Simulation summary

crystal	method	remark	result
a-(HfO₂)₀.₇₅(La₂O₃)₀.₂₁₉(Al₂O₃)₀.₀₃₁	r2SCAN+rVV10	a learned potential made the glass	mass per unit volume 7.973 g/cm³; Young's modulus E 113.990 GPa; average cation coordination number 6.493; average bond length 2.247 Å; formation energy E_f -3.735 eV per atom
a-Hf₀.₇₁Zr₀.₁₉Si₀.₁O₁.₁₇₂N₀.₅₅₂	r2SCAN with HSE06's shift	a learned potential made the glass	theoretical optical band gap (Tauc) 3.759 eV; refractive index n at λ = 633 nm 2.316
a-Ge₂₄As₁₀Te₅₈Se₈	r2SCAN+rVV10	a learned potential made the glass; this method failed its lab check; its conductivities tend to be low	Allen–Feldman thermal conductivity κ_AF at 300 K 0.124 W/mK; thermal diffusivity at 300 K 0.103 mm²/s
a-(HfO₂)₀.₆₄₈(Al₂O₃)₀.₁₃₆(MgO)₀.₂₁₆	r2SCAN+rVV10	a learned potential made the glass	average Born dynamical charge of aluminum 2.95 e; average Born dynamical charge of hafnium 4.78 e; average Born dynamical charge of magnesium 2.15 e; average Born dynamical charge of oxygen -2.27 e